CsMg₄P₃ (cesium magnesium phosphide) (P4/mmm) by r2SCAN+rVV10 shifted to the HSE06 gap => computed absorption onset energy minus bandgap 0.64 eV, direct absorption onset at α = 10 μm⁻¹ 3.41 eV, absorption coefficient at 589 nm from direct transitions 0.00 per μm, ideal solar cell efficiency for a 0.5 μm thick absorber with direct absorption only 9.5 %
Y₃Te₂Se (C2/m) by r2SCAN+rVV10 => elastic tensor component C46 28.6 GPa
intermetallic Hf₆FeAl₂ (P6̄2m) by r2SCAN => principal component of the electric field gradient at the iron site 8.58 ×10²¹ V/m², EFG asymmetry (Fe) 0.00, principal component of the electric field gradient at the aluminum site 3.06 ×10²¹ V/m², EFG asymmetry (Al) 0.01, absolute value of eQV_zz/h at the aluminum nucleus 10.9 MHz, frequency of the uppermost Al NQR line 3.26 MHz
Y3TiBi5 (P63/mcm) by r2SCAN+rVV10 => interband imaginary permittivity ε″ at 0.5 eV 31, interband imaginary permittivity ε″ at 0.75 eV 40, interband imaginary permittivity ε″ at 1 eV 32, interband imaginary permittivity ε″ at 1.25 eV 26, interband imaginary permittivity ε″ at 1.5 eV 28, interband imaginary permittivity ε″ at 2 eV 23
Fr2TaTe3O12 (R-3m) by r2SCAN => minimum tellurium–oxygen bond distance d_min 1.94 Å, minimum tantalum–oxygen bond distance d_min 1.98 Å, minimum francium–oxygen bond distance d_min 3.20 Å
C₁₆H₁₂CdN₆O₄ (C2/c) by r2SCAN+SOC => electronic band gap at the r2SCAN+SOC level 2.30 eV
Nb₄Mo₂Ga₃C₃ (niobium molybdenum gallium carbide) (C2/c) by r2SCAN => niobium 4d occupation number per atom 4.1, occupied Nb 4d band center relative to the Fermi level -3.41 eV, molybdenum 4d occupation number per atom 5.1, occupied Mo 4d band center relative to the Fermi level -3.40 eV, gallium 4s occupation number per atom 1.1, occupied Ga 4s band center relative to the Fermi level -6.73 eV
intermetallic YPtAuZn (R3m) by r2SCAN => real part of the dielectric function at 633 nm -9.2, imaginary part of the dielectric function at 633 nm 12
La₁₁In₆Ge₄ (lanthanum indium germanide) (I4/mmm) by r2SCAN => normalized volume derivative of the magnetic moment, (V/M)(dM/dV) -7.23, B 52.3 GPa
Ba2FeSnO6 (P4/mmm) by r2SCAN+U => magnetic moment per atom 0.40 μB/atom
intermetallic Nb₆Mo₅Pt (Immm) by r2SCAN => niobium 4d occupation number per atom 4.1, occupied Nb 4d band center relative to the Fermi level -2.40 eV, molybdenum 4d occupation number per atom 5.3, occupied Mo 4d band center relative to the Fermi level -2.17 eV, platinum 5d occupation number per atom 8.7, occupied Pt 5d band center relative to the Fermi level -4.49 eV
intermetallic Ta₂NbMo₃ (P4/mmm) by r2SCAN => CIE L* 77, CIELAB a* (+ red, − green) 3, colour coordinate b* 0.00, CIELAB chroma C* 3